First-principles data

Calculations on a slab model of the (0001) surface of NiSe (ca. 8 Å thick, outermost selenium exchanged for tellurium) with HSE06 hybrid DFT yield a computed band gap Eg of 0.00 eV. With HSE06 hybrid DFT, we obtain for Rh₄NiIn₅ (space group P4/mmm) a computed band gap Eg of 0.00 eV. With r²SCAN+D3(BJ), we obtain for SrZrO₃ (0 0 1) (space group C2/c) (11.1 Å slab) a computed band gap Eg of 3.93 eV. With r²SCAN+rVV10, we obtain for RuNi₃Al₄ (1 1 0) (space group P4/mmm) (10.4 Å slab) a computed band gap Eg of 0.00 eV. With HSE06 hybrid DFT, we obtain for Cd3SnPb2As3Sb3 (space group Cm) a computed band gap Eg of 0.00 eV. In experiments on bulk Mg3La (Fm-3m), the band gap is 0 eV (a metal, no gap). Calculations on Mg₃La (0001) (space group P6₃/mmc) (5.2 Å slab) with sX-LDA yield a computed band gap Eg of 0.00 eV. Calculations on HfIrCoAl (space group F-43m) with HSE06 hybrid DFT yield a computed band gap Eg of 0.00 eV. With PBEsol+DMFT, we obtain for Mn₁₆SiGe (space group C2/m) a computed band gap Eg of 0.00 eV. With r2SCAN meta-GGA, we obtain for a (11-20) film of Mg2LaZn2Sn2 (about 9 Å thick (on the ordered crystal's own axes), with In for the outermost Mg) a computed band gap Eg of 0.00 eV. With vdW-DF3-opt1, we obtain for Cs6TeSO8F2 (space group F-43m) a computed band gap Eg of 2.35 eV. Calculations on Cu₅In (101̄0) (space group P6̄2m) (15.9 Å slab) with HSE06 hybrid DFT yield a computed band gap Eg of 0.00 eV. Calculations on UWC₂ (0 0 1) (space group Pnma) (16.5 Å slab) with HSE06 hybrid DFT yield a computed band gap Eg of 0.00 eV. Calculations on MnNiZn₄Cd₂ (space group P4/mmm) with DFT (PBEsol) yield a computed band gap Eg of 0.00 eV. Calculations on the (11-20) surface of Hf2AlC MAX phase (space group P63/mmc) (4.9 Å film) with HSE12 yield a computed band gap Eg of 0.00 eV. With HISS+SOC, we obtain for the (100) surface of Ta2Nb (space group I4/mmm) (6.6 Å film) a computed band gap Eg of 0.00 eV. Calculations on Ti₆Ni₂N (1 0 0) (space group C2/m) (5.0 Å slab) with r2SCAN meta-GGA yield a computed band gap Eg of 0.00 eV. Calculations on BaZrF₆ (1 1 0) (space group Cmme) (12.6 Å slab) with DFT (PBEsol) yield a computed band gap Eg of 6.31 eV. Calculations on the (010) surface of NbVC (space group C2/m) (6.0 Å film) with HISS yield a computed band gap Eg of 0.00 eV. With PBEsol+DMFT, we obtain for VMo₃B₄ (space group Pm) a computed band gap Eg of 0.00 eV. Calculations on LaAu2In (space group P63/mmc) with HSE06 hybrid DFT yield a computed band gap Eg of 0.00 eV. With HSEsol, we obtain for Sr₃Au₂Ga₄ (0 1 0) (space group C2/m) (4.5 Å slab) a computed band gap Eg of 0.00 eV. Calculations on Mg₂VBr₆ (space group C2/m) with HSE06+D3(BJ) yield a computed band gap Eg of 4.13 eV. Calculations on TiFeCuAl (space group F-43m) with DFT (PBEsol) yield a computed band gap Eg of 0.00 eV. With HSE06 hybrid DFT, we obtain for a (001) film of Ni4Au2Sn7 (about 8 Å thick (on the ordered crystal's own axes), with Pb for the outermost Sn) a computed band gap Eg of 0.00 eV.